DFT results

Q: What does r²SCAN+SOC give for hexagonal Ca₂Cu₂AsSb (space group P-6m2) (+1.2% (10-10) biaxial strain)?
A: The density of states within about 0.2 eV of the Fermi level is 0.155 states/eV per atom, the energy relative to the unstrained cell is 2.335 meV/atom and the mean in-plane stress, positive in tension is 1.423 GPa.

Q: What does OFR2 give for ZrMoSe3Te (space group P3m1)?
A: The density of states within about 0.2 eV of the Fermi level is 0.259 states/eV per atom.

Q: What does r2SCAN give for cubic Hf₄CB₃ (space group Pm-3m)?
A: The density of states within about 0.2 eV of the Fermi level is 0.402 states/eV per atom.

Q: What does OFR2 give for orthorhombic NbWAu₂ (space group Pmmm)?
A: The density of states within about 0.2 eV of the Fermi level is 0.835 states/eV per atom and the mean Fermi velocity is 4.549 10⁵ m/s.

Q: What does PBEsol+SOC give for tetragonal NiGa₂Se₄ (space group I-4)?
A: The density of states within about 0.2 eV of the Fermi level is 0.706 states/eV per atom, the largest spin moment on one atom is 0.798 μB and the largest orbital moment on one atom, in size is 0.095 μB.

Task: estimate the HSE06 result for orthorhombic GaAlNAs (space group P222₁) (+2% (010) biaxial strain) (remark: doubtful: the average over energy may be far from the value at the Fermi level itself, and can even change the other way).
Answer: density of states within about 0.2 eV of the Fermi level 0.041 states/eV per atom

Q: What does HSEsol give for PtNi5 (space group P4/mmm)?
A: The density of states within about 0.2 eV of the Fermi level is 0.401 states/eV per atom, the spin polarisation near the Fermi level is -46.64 % and the largest spin moment on one atom is 1.065 μB.

Q: What does LDA give for orthorhombic TiNb₂Mo₃ (space group Cmm2) (under biaxial strain of +3.6% in the (100) plane, other dimensions fixed)?
A: The density of states within about 0.2 eV of the Fermi level is 1.130 states/eV per atom.